DFT results

[r²SCAN+rVV10] GaTe4Y5 (#15): bulk modulus = 63 GPa
[the study of adsorption in HSE06+D4 (starting from r²SCAN+rVV10's structures)] AgHfInS4(110) (#91), slab: large: adsorption energy of CO by HSE06+D4 = -0.72 eV
[G0W0 from r²SCAN] ordered RuTe0.25Se1.75 (#146), start: r²SCAN: least direct gap by G0W0 from r2SCAN = 0.68 eV, excess of the least direct gap over the band gap by G0W0 from r2SCAN = 0.20 eV
[r²SCAN] lanthanum trialuminide (LaAl3) (#63), elements: metals: energy of the cheapest swap of two unlike atoms = 2.22 eV
[r²SCAN] C3Hf2Nb (#194): energy of formation = -0.79 eV per atom
[r²SCAN] Zn3BeSe4 (P-43m): density = 5.09 g/cm³, energy above competing phases = 17 meV/atom, cohesive energy = 3.15 eV/atom
[r²SCAN] LiMoO6V (#2): energy of formation = -2.33 eV per atom
[r²SCAN+rVV10] chalcopyrite cadmium tin diarsenide (#122): elongation of the equilibrium shape = 1.02, flatness of the equilibrium shape = 1, mean surface energy of the equilibrium shape = 0.71 J/m², formation energy of a 5 nm particle = -0.026 eV per atom, sphericity of the equilibrium shape = 0.97
[derived from a search for surface states (r²SCAN+rVV10)] Be2MgTe4Zn (#20) (remark: may differ on a face or cut of like energy): share of the crystal's semilocal gap that the face keeps = 100 %
[HSE] Y2Ti3O9 (Pnma): calculated band gap = 3.85 eV
[r²SCAN] Cr15N64Zn47Zr2 (#8): calculated band gap = 1.21 eV
[r²SCAN] Re3TaZr2(10-11) (#166): surface energy = 3.07 J/m²